DFT results

At the LDA level, IrNiSi4 (R-3m) shows a calculated band gap E_g of 0.00 eV.
At the PBEsol level, SnGe (Pm) shows a volume of 28.5 Å3/atom.
At the r2SCAN level, W2SiGe3 (Amm2) (remark: doubtful: it includes the strain energy of another functional's geometry) shows a formation energy of 0.04 eV/atom.
According to PBE, TaNbO5 (P21/m) (+1.6% biaxial strain in the (001) plane) has a longest Nb–X distance (X = first-shell neighbor) of 2.232 Å and a strain perpendicular to the (001) plane of -1.279 %.